{"compound": "AlCuRh2", "space_group": "Fm-3m, cubic", "system": "(110) face, thickness t = 6.3 Å", "method": "r2SCAN", "mean NN distance [Å]": 2.508, "film thickness (nucleus to nucleus) [Å]": 4.391, "shortest interatomic distance [Å]": 2.473}
{"compound": "Mn2GeO4", "system": "(010) film, about 14 Å thick, with Co for the outermost Mn", "method": "PBEsol", "mean NN distance [Å]": 1.928, "z_max − z_min of the atomic positions [Å]": 12.15, "d_NN between a substituted site and the rest of the film [Å]": 1.873}
{"compound": "BaPt4Si4", "space_group": "I4/m, tetragonal", "system": "(100) face, thickness t = 4.2 Å", "method": "r2SCAN", "mean NN distance [Å]": 2.462, "film thickness (nucleus to nucleus) [Å]": 2.928, "shortest interatomic distance [Å]": 2.339}
{"compound": "Al5Ni4Ti", "space_group": "P4/mmm, tetragonal", "system": "(110) face, thickness t = 4.0 Å", "method": "r2SCAN", "mean NN distance [Å]": 2.448, "film thickness (nucleus to nucleus) [Å]": 2.309, "shortest interatomic distance [Å]": 2.402}
{"compound": "Pt2STe3", "space_group": "C2/m", "system": "sheet, 1 layer", "method": "r2SCAN+D3(BJ)", "mean NN distance [Å]": 2.546, "z_max − z_min of the atomic positions [Å]": 3.531, "length of lattice vector a [Å]": 3.851, "b lattice parameter [Å]": 13.23}
{"compound": "AlCo2Ti3", "space_group": "P4/mmm, tetragonal", "system": "(110) face, thickness t = 8.0 Å", "method": "PBEsol", "mean NN distance [Å]": 2.471, "film thickness (nucleus to nucleus) [Å]": 6.419, "shortest interatomic distance [Å]": 2.328}
{"compound": "BiGdPd", "system": "(110)-cut slab, roughly 12 Å in thickness, outermost Gd sites occupied by Ce", "method": "PBEsol", "mean NN distance [Å]": 2.828, "z_max − z_min of the atomic positions [Å]": 9.666, "d_NN between a substituted site and the rest of the film [Å]": 2.850}
{"compound": "Al2CoFe", "system": "(110)-cut slab, roughly 8 Å in thickness, outermost Co sites occupied by Ni", "method": "PBEsol", "mean NN distance [Å]": 2.439, "z_max − z_min of the atomic positions [Å]": 6.232, "d_NN between a substituted site and the rest of the film [Å]": 2.421}
{"compound": "SrRuP", "space_group": "P4/nmm", "system": "(100) surface, 4.0 Å film", "method": "r2SCAN", "mean NN distance [Å]": 2.516, "film thickness (nucleus to nucleus) [Å]": 2.656, "shortest interatomic distance [Å]": 2.238}
{"compound": "GaNiPtRh", "space_group": "F-43m, cubic", "system": "(110) face, thickness t = 4.2 Å", "method": "PBEsol", "mean NN distance [Å]": 2.526, "film thickness (nucleus to nucleus) [Å]": 2.402, "shortest interatomic distance [Å]": 2.499}
{"compound": "AlB2-type B2Ti", "system": "(10-11) face, thickness t = 10.1 Å", "method": "r2SCAN", "mean NN distance [Å]": 1.924, "film thickness (nucleus to nucleus) [Å]": 8.630, "shortest interatomic distance [Å]": 1.706}
{"compound": "MgSc3Ni2", "space_group": "P4/mmm", "system": "(101) surface, 9.1 Å film", "method": "r2SCAN", "mean NN distance [Å]": 2.690, "film thickness (nucleus to nucleus) [Å]": 7.659, "shortest interatomic distance [Å]": 2.470}
{"compound": "HfO8Ti2W", "space_group": "Cmmm, orthorhombic", "system": "(100) face, thickness t = 9.9 Å", "method": "r2SCAN", "mean NN distance [Å]": 1.914, "film thickness (nucleus to nucleus) [Å]": 9.176, "shortest interatomic distance [Å]": 1.750}
{"compound": "Ba5AuAg4", "space_group": "P4/mmm", "system": "(110) surface, 8.5 Å film", "method": "r2SCAN", "mean NN distance [Å]": 3.421, "film thickness (nucleus to nucleus) [Å]": 5.877, "shortest interatomic distance [Å]": 3.291}
{"compound": "V10Mo", "space_group": "C2/m", "system": "(001) surface, 16.8 Å film", "method": "r2SCAN", "mean NN distance [Å]": 2.484, "film thickness (nucleus to nucleus) [Å]": 15.70, "shortest interatomic distance [Å]": 2.308}
{"compound": "Au6Ag2In", "space_group": "C2/m", "system": "(010) surface, 4.2 Å film", "method": "r2SCAN", "mean NN distance [Å]": 2.837, "film thickness (nucleus to nucleus) [Å]": 2.588, "shortest interatomic distance [Å]": 2.806}
{"compound": "Al2Cu5Si", "space_group": "I4/mmm, tetragonal", "system": "(100) face, thickness t = 3.8 Å", "method": "r2SCAN", "mean NN distance [Å]": 2.439, "film thickness (nucleus to nucleus) [Å]": 2.106, "shortest interatomic distance [Å]": 2.382}
{"compound": "AuSbSn2", "space_group": "R-3m, rhombohedral", "system": "(10-10) face, thickness t = 7.3 Å", "method": "PBEsol", "mean NN distance [Å]": 2.785, "film thickness (nucleus to nucleus) [Å]": 8.242, "shortest interatomic distance [Å]": 2.728}
{"compound": "NiRuSn2Ta2", "space_group": "I-42d, tetragonal", "system": "(110) face, thickness t = 4.3 Å", "method": "r2SCAN", "mean NN distance [Å]": 2.470, "film thickness (nucleus to nucleus) [Å]": 2.701, "shortest interatomic distance [Å]": 2.363}
{"compound": "Cd3Se3TeZn", "space_group": "Cm, monoclinic", "system": "(010) face, thickness t = 4.3 Å", "method": "HSE06", "mean NN distance [Å]": 2.512, "film thickness (nucleus to nucleus) [Å]": 3.113, "shortest interatomic distance [Å]": 2.386}
{"compound": "Cr2O11Ta2", "space_group": "R-3m, rhombohedral", "system": "free-standing 2D crystal, 2-layer", "method": "r2SCAN+D3(BJ)", "mean NN distance [Å]": 1.715, "z_max − z_min of the atomic positions [Å]": 16.92, "average interlayer spacing [Å]": 8.133}
{"compound": "Hf2N4NbV", "space_group": "Cm, monoclinic", "system": "(010) face, thickness t = 4.7 Å", "method": "r2SCAN", "mean NN distance [Å]": 2.058, "film thickness (nucleus to nucleus) [Å]": 3.130, "shortest interatomic distance [Å]": 1.850}
{"compound": "Rh3Ti", "space_group": "Pm-3m, cubic", "system": "(111) face, thickness t = 6.6 Å", "method": "r2SCAN", "mean NN distance [Å]": 2.624, "film thickness (nucleus to nucleus) [Å]": 4.306, "shortest interatomic distance [Å]": 2.591}
{"compound": "AgAuIn", "space_group": "I4mm, tetragonal", "system": "(110) face, thickness t = 10.1 Å", "method": "r2SCAN", "mean NN distance [Å]": 2.901, "film thickness (nucleus to nucleus) [Å]": 7.992, "shortest interatomic distance [Å]": 2.895}
{"compound": "Bi2Li3Tb", "space_group": "P-3m1, trigonal", "system": "(11-20) face, thickness t = 9.2 Å", "method": "PBEsol", "mean NN distance [Å]": 2.805, "film thickness (nucleus to nucleus) [Å]": 7.382, "shortest interatomic distance [Å]": 2.697}
{"compound": "In2La2Pd", "space_group": "C2/m, monoclinic", "system": "(110) face, thickness t = 11.2 Å", "method": "r2SCAN", "mean NN distance [Å]": 2.818, "film thickness (nucleus to nucleus) [Å]": 10.32, "shortest interatomic distance [Å]": 2.692}
{"compound": "Fe2Pt2Ni3", "space_group": "I4/mmm", "system": "(001) surface, 12.4 Å film", "method": "PBEsol", "mean NN distance [Å]": 2.532, "film thickness (nucleus to nucleus) [Å]": 10.52, "shortest interatomic distance [Å]": 2.426}
{"compound": "BaPt3As", "space_group": "Cmcm", "system": "(110) surface, 10.9 Å film", "method": "r2SCAN", "mean NN distance [Å]": 2.553, "film thickness (nucleus to nucleus) [Å]": 8.900, "shortest interatomic distance [Å]": 2.364}
{"compound": "AlAu2", "system": "(110)-cut slab, roughly 8 Å in thickness, outermost Al sites occupied by Mg", "method": "PBEsol", "mean NN distance [Å]": 2.573, "z_max − z_min of the atomic positions [Å]": 6.987, "d_NN between a substituted site and the rest of the film [Å]": 2.650}
{"compound": "KLiTe2Zn", "space_group": "I-4m2, tetragonal", "system": "(100) face, thickness t = 13.0 Å", "method": "r2SCAN", "mean NN distance [Å]": 2.816, "film thickness (nucleus to nucleus) [Å]": 12.12, "shortest interatomic distance [Å]": 2.566}
{"compound": "GeOSc", "space_group": "P4/nmm, tetragonal", "system": "(100) face, thickness t = 3.7 Å", "method": "r2SCAN", "mean NN distance [Å]": 2.124, "film thickness (nucleus to nucleus) [Å]": 1.909, "shortest interatomic distance [Å]": 1.976}
{"compound": "SrMg2Ag2Sn2", "space_group": "R-3m", "system": "(10-10) surface, 5.4 Å film", "method": "r2SCAN", "mean NN distance [Å]": 2.928, "film thickness (nucleus to nucleus) [Å]": 4.152, "shortest interatomic distance [Å]": 2.799}